First-principles data

- outward H diffusion at the Ni-terminated (100) facet of δ-Ni2Si, axis convention b < a < c, 9.6 H atoms per nm² (5 per cell), most weakly bound atom from the most stable site within the top 2.15 Å below the surface to the most stable surface site, other atoms of the layer left on the surface: RPBE on rescaled rev-vdW-DF2 geometries (remark: not checked against measurements) overall barrier (without zero-point energy) 0.35 eV
- Cl diffusion toward the bulk at the Cu(100) surface, θ = 1.7 Cl atoms nm⁻², penetration from the preferred surface site to the preferred site 2.15–4.3 Å deep: rev-vdW-DF2 (remark: not checked against measurements; a lower route may have been missed; the saddle leads to a state with a displaced host atom) overall barrier (without zero-point energy) 5.72 eV, zero-point correction to the barrier 0.02 eV, rate prefactor (300 °C) 3.1e+11 s⁻¹
- ZnF2 (110) surface, ligand transfer F* + AlCl(CH3)2 → Cl* + AlF(CH3)2, which hands Cl to a top Zn atom (originally bonded to 5 F; already with 1 Cl in place of as many F), lateral cell area of 1.65 nm²: rev-vdW-DF2//r2SCAN+rVV10 (remark: r2SCAN+rVV10 missed its lab check on barriers; a higher saddle may lie on the way; a lower path may exist; other bonds change too; the product has a lower form) overall barrier (largest rise from any state to a later one, desorption included) 2.06 eV
- hydroxylated monoclinic ZrO2(001) with 7.5 bridging OH/nm², reaction O-H* + Hf(NMe2)4 → O-Hf(NMe2)3* + HNMe2 (first ligand exchange), 1.07 nm² slab cell: r2SCAN+rVV10 (remark: this method missed its lab check on barriers; no saddle was found; the barrier from the intact adsorbed state is unknown; the path ends above the lowest product, and the step's own rise may be far lower) overall barrier (largest rise from any state to a later one, desorption included) 0.59 eV
- Cl-covered monoclinic HfO2(-111), 9.2 Cl atoms/nm², ligand transfer Cl* + HI → I* + HCl, which hands I to a top Hf atom (originally bonded to 4 O and 3 Cl), lateral cell area of 1.31 nm²: ωB97M-V//r2SCAN+rVV10 (remark: r2SCAN+rVV10 missed its lab check on barriers; a lower path may exist; includes the strain of a crowded layer; the product has a lower form; the saddle may be that of another motion) overall barrier (largest rise from any state to a later one, desorption included) 2.06 eV
- Cl migration toward the interior of RhAl at its Al/Rh-terminated (110) facet, θ = 1.3 Cl atoms nm⁻², penetration from the preferred surface site to the preferred site 2.15–4.3 Å deep: rev-vdW-DF2 (remark: not checked against measurements; the saddle leads to a state with a displaced host atom) overall barrier (without zero-point energy) 8.09 eV, zero-point correction to the barrier 0.01 eV
- inward diffusion of O at the Si-terminated NbSi2(10-12) surface, 1.0 O atoms/nm², from its most stable site on the surface to that up to 2.15 Å deep: r2SCAN+rVV10 on rescaled rev-vdW-DF2 geometries (remark: not checked against measurements; the saddle leads to a state with a displaced host atom) overall barrier (without zero-point energy) 2.31 eV
- outward diffusion of F at the Si-terminated ZrSi2(021) surface, axes c < a < b, the most weakly bound atom of an adsorbed layer of 4.9 F atoms/nm² (3 per cell), with the others left on the surface, from its most stable site 2.58 to 5.16 Å deep to that up to 2.58 Å deep: r2SCAN+rVV10 on rescaled rev-vdW-DF2 geometries (remark: not checked against measurements; the saddle leads to a state with another adatom moved) overall barrier (without zero-point energy) 0.59 eV
- hydroxylated bixbyite In2O3(111) with 3.4 bridging OH per nm², etch step *In + *OH + HCl(g) + H2O(g) → *In-Cl + H2O(g) + H2O(g) (HCl turning OH into H2O, with H2O as the proton's relay), periodic slab with a lateral area of 1.78 nm²: rev-vdW-DF2//r2SCAN+rVV10 (remark: not checked against measurements; a higher saddle may lie on the way; includes a rearrangement after desorption; no saddle was found; the barrier from the intact adsorbed state is unknown) overall barrier (largest rise from any state to a later one, desorption included) 1.31 eV
- N migration toward the interior of molybdenum at its stepped (321) surface, most weakly bound atom of a 5.4 atoms/nm² N adlayer (3 per cell), the rest remaining adsorbed, from its most stable subsurface site within 2.15 Å of the surface to its most stable site at a depth of 2.15–4.3 Å: r2SCAN+rVV10 on rescaled rev-vdW-DF2 geometries (remark: not checked against measurements) overall barrier (without zero-point energy) 1.74 eV
- a-Al2O3 with an areal fluorine density of 7.2×10¹⁴ cm⁻², ligand transfer F* + B(CH3)3 → CH3* + BF(CH3)2, which hands CH3 to a top Al atom (originally bonded to 2 O and 2 F), lateral cell area of 1.11 nm²: HSE06-D3(BJ)//r2SCAN+rVV10 (remark: r2SCAN+rVV10 missed its lab check on barriers; a more strongly bound state lies off this path; one patch of a glass that a learned potential made; the surface is metastable, as it has a lower form) overall barrier (largest rise from any state to a later one, desorption included) 0.69 eV
- hydroxylated (101) surface of α-cristobalite SiO2, 4.9 OH nm⁻², all single silanols, reaction O-WF5* + N2H4 → O-WF4(NHNH2)* + HF (co-reactant's ligand exchange; following O-H* + WF6 → O-WF5* + HF; the grafted W is bonded to one O of the surface), 1.63 nm² slab cell: r2SCAN+rVV10 (remark: this method missed its lab check on barriers; a higher saddle may lie on the way; a lower path may exist; the path ends above the lowest product, and the step's own rise may be far lower) overall barrier (largest rise from any state to a later one, desorption included) 1.45 eV